Calculated properties

Task: estimate the PBE result for a (110) slab of Li3PS2Se2 (Fmm2, no. 42) (11.6 Å thick).
Answer: surface energy 0.30 J/m²